Calculated properties

We ran Meep, on r²SCAN with the gap of HSE06 on Li2SrTiSe4 [I-42m] and found that its efficiency η of a metalens zone (λ = 532 nm) is 70 %.
When ordered Mg$_{0.5}$Zn$_{0.5}$Se [Pmn2$_{1}$, no. 31] is calculated with Meep, on r²SCAN+rVV10 with the gap of HSE06, the efficiency η of a metalens zone (λ = 532 nm) is 52 %.
We ran Meep, on r²SCAN with the gap of HSE06 on Ti$_{4}$Hg$_{3}$SrO$_{12}$ [P6$_{3}$/mcm, no. 193] and found that its efficiency η of a metalens zone (λ = 532 nm) is 59 %.
We ran Meep, on r²SCAN with the gap of HSE06 on TiHfPb$_{2}$O$_{6}$ [R3, no. 146] and found that its efficiency η of a metalens zone (λ = 532 nm) is 59 %.
We ran Meep, on r²SCAN+rVV10 with the gap of HSE06 on LiLa3Y3Al3Se14 [P1] and found that its efficiency η of a metalens zone (λ = 532 nm) is 79 %.
We ran Meep, on r²SCAN+rVV10 with the gap of HSE06 on Al$_{3}$Y$_{6}$LiSe$_{14}$ [P3, no. 143] and found that its efficiency η of a metalens zone (λ = 532 nm) is 78 %.
We ran Meep, on r²SCAN with the gap of HSE06 on Ta$_{4}$TiHfO$_{8}$N$_{4}$ [P2$_{1}$, no. 4] and found that its efficiency η of a metalens zone (λ = 532 nm) is 67 %.
We ran Meep, on r²SCAN with the gap of HSE06 on TiHfLa$_{2}$O$_{4}$N$_{2}$ [Pc, no. 7] and found that its efficiency η of a metalens zone (λ = 532 nm) is 64 %.